With DFT-r2SCAN, we obtain for the rutile SnO₂(100) surface (space group P4₂/mnm, no. 136) (11.9 Å thick film) (remark: doubtful: it includes the strain energy of another functional's geometry) a surface energy of 1.5 J/m2.

With PET-MAD-S 1.6 (machine-learned potential), we obtain for a substitutional phosphorus impurity at the selenium site (PSe) in trigonal MoTiSeTe₃ (space group P3m1, no. 156) (substitution level 1/4) (remark: doubtful: it includes the strain energy of another functional's geometry) a substitution energy of 0.9 eV.

Calculations on the orthorhombic CdBa₂As₂(100) surface (space group Cmc2₁, no. 36) (4.6 Å thick film) with WC yield an ionization potential of 2.5 eV.

With MACE-MPA-0 (machine-learned potential), we obtain for CdZnAl2Ga2O8 (space group C2/m) a bulk modulus of 178 GPa.

With DFT-PBEsol, we obtain for trigonal Al₃In₂ScN₆ (space group P31m, no. 157) a lattice constant a of 5.685 Å, a lattice constant c of 5.435 Å, a density of 4.798 g/cm³, a mean distance to the nearest neighbour of 1.948 Å and a shortest distance between two atoms of 1.873 Å.

With DFT-r2SCAN, we obtain for the hexagonal Re₂Hf(101̄0) surface (space group P6₃/mmc, no. 194) (9.0 Å thick film) a density of states within about 0.2 eV of the Fermi level of 0.841 states/eV per atom.

With WC, we obtain for the tetragonal ordered Ba₀.₅Sr₀.₅O(110) surface (space group P4/mmm, no. 123) (5.4 Å thick film) an ionization potential of 2.3 eV.

Calculations on a neutral silicon vacancy (VSi) in C11b WSi₂ (in the tungsten-rich limit, using a cell of 27 atoms) with PET-OMAD-S (machine-learned potential) yield a formation energy of 1.6 eV.